Calculations on Cl2 F1 Ga1 O3 S1 [P-1, no. 2] (element: F) with the Bethe-Salpeter equation for an X-ray absorption spectrum (on r²SCAN's bands) yield a F K-edge XANES first-peak cross section (BSE) of 3.38 Mb.

Calculations on trifluoramine oxide [P2₁/c, no. 14] with the Bethe-Salpeter equation for an X-ray absorption spectrum (on r²SCAN's bands) yield a F K-edge XANES first-peak cross section (BSE) of 4.46 Mb.

Calculations on NaGa(BO3)F [P-6] with the Bethe-Salpeter equation for an X-ray absorption spectrum (on r²SCAN's bands) yield a F K-edge XANES first-peak cross section (BSE) of 1.37 Mb.

Calculations on NF3 [P213] with the Bethe-Salpeter equation for an X-ray absorption spectrum (on r²SCAN's bands) yield a F K-edge XANES first-peak cross section (BSE) of 4.78 Mb.